DFT results

Fe₅W(PO₄)₆ [P1, no. 1] by r2SCAN+U => C45 -9.6 GPa, C46 -1.0 GPa, C56 4.7 GPa
La₂N₂Se [C2/c, no. 15] by r2SCAN meta-GGA => C11 152 GPa, C12 58.9 GPa, C13 57.5 GPa, C22 133 GPa, C23 43.0 GPa, C33 161 GPa
gold chromium telluride AuCrTe₄ [P2/m, no. 10] by r2SCAN+rVV10 => C11 56.5 GPa, C12 25.3 GPa, C13 15.8 GPa, C22 114 GPa, C23 24.7 GPa, C33 57.3 GPa
lead zirconium oxide PbZrO₄ [I4₁/a, no. 88] by r2SCAN meta-GGA => C11 353 GPa, C12 121 GPa, C13 94.8 GPa, C33 249 GPa, C44 29.5 GPa, C66 10.7 GPa
potassium sodium gold oxide KNa₂AuO₂ [Pnnm, no. 58] by r2SCAN meta-GGA => C11 60.8 GPa, C12 28.0 GPa, C13 29.6 GPa, C22 38.7 GPa, C23 28.9 GPa, C33 71.6 GPa
calcium iron boride CaFeB₄ [Pbam, no. 55] by r2SCAN meta-GGA => C11 469 GPa, C12 51.5 GPa, C13 65.3 GPa, C22 463 GPa, C23 69.5 GPa, C33 346 GPa
uranium vanadium nitride UVN₂ [Pnma, no. 62] by r2SCAN meta-GGA => C44 130 GPa, C55 144 GPa, C66 136 GPa
intermetallic Y₂Au₃Ga₂ [C2/m, no. 12] by r2SCAN meta-GGA => C11 120 GPa, C12 93.7 GPa, C13 60.6 GPa, C22 143 GPa, C23 90.7 GPa, C33 195 GPa
intermetallic Mg₂Pd₃Ag₃ [Pmmm, no. 47] by r2SCAN meta-GGA => C44 71.4 GPa, C55 74.1 GPa, C66 59.9 GPa
Ti2CN [R-3m] by r2SCAN meta-GGA => C11 559 GPa, C12 140 GPa, C13 146 GPa, C33 548 GPa, C44 210 GPa, C14 4.0 GPa
lanthanum uranium sulfide La₂US₅ [Pnma, no. 62] by r2SCAN meta-GGA => C11 102 GPa, C12 55.8 GPa, C13 38.8 GPa, C22 147 GPa, C23 52.7 GPa, C33 120 GPa
KNaMnSi4O10 [P-1] by r2SCAN+U => C24 11.9 GPa, C25 6.6 GPa, C26 -4.1 GPa, C34 3.2 GPa, C35 13.8 GPa, C36 -6.4 GPa
manganese tantalum niobium sulfide MnTa₂NbS₈ [Pmm2, no. 25] by r2SCAN+rVV10 => C44 7.2 GPa, C55 61.6 GPa, C66 9.3 GPa
cesium indium oxide CsIn₃O₅ [Pnma, no. 62] by r2SCAN meta-GGA => C11 109 GPa, C12 51.6 GPa, C13 68.1 GPa, C22 204 GPa, C23 66.0 GPa, C33 131 GPa
calcium hafnium titanium phosphide Ca₂HfTiP₄ [P2/m, no. 10] by r2SCAN meta-GGA => C46 22.8 GPa
Gd3BiO7 [P-1] by r2SCAN meta-GGA => C11 253 GPa, C12 103 GPa, C13 101 GPa, C22 236 GPa, C23 94.2 GPa, C33 239 GPa